* monoclinic HfO2 (P21/c), Ba on Hf's site next to Ba on Hf's site, charge 0, on the O site with 3 Hf at 2.04 to 2.14 Å, atom: Ba with 10 O at 2.34 to 3.25 Å, part of the defect: r²SCAN Ba Bader charge q (ground state) 1.58 e
* (100) face of TiN with no adsorbed species, one impact of a neutral 50 eV Ar atom, θ<sub>in</sub> = 0°, aimed 0.1 Å from the topmost atom, here N, along a line 0.10 Å from N in the top level and 0.10 Å from Ti 2.2 Å below the top level, surface at 0 K: r2SCAN molecular dynamics (remark: one trajectory, not a mean) maximum depth d<sub>max</sub> of Ar below the topmost host atom (negative above it) 0.08 Å, projectile–N distance of closest approach 1.28 Å, projectile–Ti distance of closest approach 2.06 Å, maximum recoil energy E<sub>r</sub>,max of Ti slab atoms 16.21 eV, maximum recoil energy E<sub>r</sub>,max of N slab atoms 10.73 eV
* MgO, rhenium substituting for magnesium (Re<sub>Mg</sub>), defect charge -1, conc. 1E20 cm-3, temp. 300 K, relaxation-time approx., w/o free-carrier scattering: r2SCAN + T-matrix and Boltzmann transport (remark: this method missed its lab check on dopants that give free carriers; the defect's scattering is probably a little low) vibrational frequency below which modes carry 50% of the phonon heat flux 7.0 THz, cutoff phonon mean free path for 50% accumulation of κ<sub>lat</sub> 16 nm
* GaAs, vacancy–carbon complex (V<sub>As</sub>–C<sub>As</sub>), charge -1, spin 1/2, about C1 symmetry, nucleus: As with 4 Ga at 2.44 to 2.51 Å, 2.48 Å from the atom with the most spin: HSE (remark: this charge is never the stable one) ⁷⁵As nuclear quadrupole coupling constant 37.8 MHz, nuclear quadrupole coupling asymmetry η 0.13, spin-up minus spin-down electron count in the atom's Voronoi cell 0.062 electrons, s-projected spin magnetization within the atom's PAW sphere 0.006 electrons, p contribution to the site's PAW-sphere spin magnetisation 0.024 electrons, atomic d spin population ρ<sub>d</sub> (PAW sphere) 0.002 electrons
* baddeleyite (ZrO<sub>2</sub>), gallium substituting for zirconium (Ga<sub>Zr</sub>), total spin moment of 3 μB in the +2 charge state and 2 μB in the +1 charge state: DD-r2SCAN (remark: the same atoms are lower as another defect; such values missed their lab check) vertical emission energy for radiative capture of an electron by the defect in charge state +2 4.05 eV
* bare rutile TiO2(110), ordered monolayer of the carboxylic acid C13H10O2 (R-COOH → RCOO* + H*, R = biphenyl-4-yl, H* on a surface anion): rev-vdW-DF2 (remark: not checked against measurements; sensitive to the slab's thickness; a small difference, which magnifies errors; at one density or more, not every molecule is bonded to the surface; at one density or more, protons moved, so the layer isn't quite the equation's product) ΔE<sub>rxn</sub> per additional molecule for a coverage change from 3.49 to 5.23 nm⁻² (exothermic if negative) -1.8 eV
* Re (P63/mmc), free-standing 0.89 nm thick (0001) film, 4 atomic layers: r²SCAN relaxed interlayer distance between layers 1 and 2 from the top 2.082 Å, relaxed interlayer distance between layers 2 and 3 from the top 2.339 Å, relaxed interlayer distance between layers 3 and 4 from the top 2.082 Å
* reaction Al(dmap)(CH3)* → Al(dmap)* + CH3* on Al/Ni-terminated NiAl(110) precovered with 3.2 Al(CH3) per nm², 0.94 nm² cell, dmap: 1-dimethylamino-2-propoxide: r2SCAN+rVV10//rev-vdW-DF2 (remark: this method puts whole depositions too far uphill) reaction energy for separately adsorbed reactants and products 0.52 eV
* amorphous oxide with a metal composition of In:Ga:Zn = 5:1:6, In atom (bonded to 5 O at 2.06 to 2.28 Å), no defects, quench #5: r2SCAN with semicore states (remark: such values missed their lab check, which had only other elements; a learned potential made the glass) nuclear quadrupole interaction constant C_Q(¹¹⁵In) 212 MHz
* reaction MoCp(CO)(NO)* → MoCp(CO)* + NO* on Mo(321): optB88-vdW//rev-vdW-DF2 (remark: the same calculation in rev-vdW-DF2 missed its lab check) reaction barrier measured from the adsorbed reactant 0.46 eV
* O vacancy near the interface of SiO<sub>2</sub> on Si<sub>0.75</sub>Ge<sub>0.25</sub>(110) strained to Si, 0.1 Å into the Si0.75Ge0.25 from interface 1, total charge 0, reaction: Si-Si + H2O → Si-OH + H-Si: r2SCAN+rVV10 + transition-state theory with a kT/h prefactor (remark: one path at one site in one model; an end point may not be fully relaxed; not checked against measurements) decadic logarithm of the forward rate constant in 1/s, corrected for zero-point energy, at 125 °C -4.8, decadic logarithm of the forward rate constant in 1/s, corrected for zero-point energy, at 400 °C 2.7, log10 k<sub>r</sub> (s⁻¹, ZPE-corrected, T = 125 °C) -11.7, log10 k<sub>r</sub> (s⁻¹, ZPE-corrected, T = 400 °C) -1.4
* β-Si<sub>3</sub>N<sub>4</sub>(0001) termination carrying 6.0 OH + 6.0 NH per nm², C atom (in C8H25HfN4; bonded to 3 H and N; C-N 1.44 Å; one of 6 alike) of reacted Hf(NMe2)4 (turned into C8H25HfN4 (with H from the slab, on O)), coverage 0.67 × 10¹⁴ cm⁻²: HSE06 ΔSCF on r2SCAN+rVV10 geometries (remark: not checked against measurements; the surface is metastable, as it has a lower form; other products may be lower) core-level C 1s binding-energy shift relative to C bonded to 3 H and N in gaseous Hf(NMe2)4, a mean over 8 such atoms -0.22 eV